Computed values

Crystal; Space group; Case; Method; Remark; Result
Cu2ZrSn; P63/mmc; interstitial Be; r2SCAN meta-GGA; -; "Be binding energy (one added atom) -1.52 eV; change in cell volume induced by one extra beryllium atom 9.5 Å3; change in total magnetic moment of the cell on adding one Be atom 0.00 μB"
TaTi5C5; C2/m; Be interstitial; r2SCAN meta-GGA; -; "Be binding energy (one added atom) -1.55 eV; change in cell volume induced by one extra beryllium atom 5.3 Å3; change in total magnetic moment of the cell on adding one Be atom 0.00 μB"
palladium silicide (Pd2Si); P-62m; Be interstitial; r2SCAN meta-GGA; with the framework broken; Be binding energy (one added atom) 0.10 eV
Co7Fe9; Pm-3m; Be interstitial; r2SCAN meta-GGA; -; "Be binding energy (one added atom) -3.39 eV; change in cell volume induced by one extra beryllium atom 10.9 Å3; change in total magnetic moment of the cell on adding one Be atom -0.50 μB"
molybdenum dinitride (MoN2); P-6m2; Be interstitial; r2SCAN meta-GGA; may include the filling of a band; Be binding energy (one added atom) -3.51 eV
Pt13B2; P-1; Be interstitial; r2SCAN meta-GGA; -; "Be binding energy (one added atom) 1.09 eV; change in cell volume induced by one extra beryllium atom 8.5 Å3; change in total magnetic moment of the cell on adding one Be atom 0.00 μB"
HfGe; Pnma; Be interstitial; r2SCAN meta-GGA; -; "Be binding energy (one added atom) -2.36 eV; change in cell volume induced by one extra beryllium atom 11.2 Å3; change in total magnetic moment of the cell on adding one Be atom 0.00 μB"
Ta5Rh; C2/m; interstitial Be; r2SCAN meta-GGA; -; "Be binding energy (one added atom) -1.50 eV; change in cell volume induced by one extra beryllium atom 11.3 Å3; change in total magnetic moment of the cell on adding one Be atom 0.00 μB"